Computed values

At the rev-vdW-DF2 level, the surface reaction CH$_3$NC(CH$_3$)NC_ads → CH$_2$NC(CH$_3$)NC_ads + H_ads on single-crystal Ru(10-15) (remark: not checked against measurements) shows a reaction energy (each species adsorbed separately) of -0.40 eV.
At the rev-vdW-DF2//r2SCAN+rVV10 level, the reaction MoCl5 → MoCl4* + Cl* at a full inhibitor layer of acetylacetone (enol) (bound by Hacac → C5H7O2* + ½ H2; 2.4 per nm²) on bare Pt(111) (1.67 nm² cell) (remark: not checked against measurements; a surface atom is drawn up, over an unknown barrier; the inhibitors move aside, over an unknown barrier) shows a reaction energy (from the separated reactants to the adsorbed products) of 0.73 eV.
At the optB88-vdW//rev-vdW-DF2 level, the reaction AlCpCl* → Al(Cp)* + Cl* on Al/Ni-terminated NiAl(110) (remark: this method puts whole depositions too far uphill) shows a reaction energy (each species adsorbed separately) of 0.13 eV.
At the optB88-vdW//rev-vdW-DF2 level, the reaction BCl3* → BCl2* + Cl* on Mo(321) precovered with 23.4 B per nm² (1.11 nm² cell) (remark: not checked against measurements; the surface itself rearranges; the layer rearranges into a lower form than its reference; an adsorbed state may be short-lived; the layer has a lower arrangement that the search missed) shows a reaction energy (each species adsorbed separately) of -0.53 eV.